{"compound": "aluminium nitride (AlN)", "system": "Zr–B complex (Zr_Al–B_Al), charge -1, spin 1, about Cs symmetry, nucleus: Al with 4 N at 1.87 to 1.90 Å, 5.39 Å from the atom with the most spin, mean of 2 alike", "method": "HSE06", "remark": "sensitive to the k-mesh; the isotropic part lacks core polarization", "a_iso(²⁷Al) [MHz]": 9.07, "²⁷Al anisotropic hyperfine constant b (A∥ = a + 2b) [MHz]": 0.62}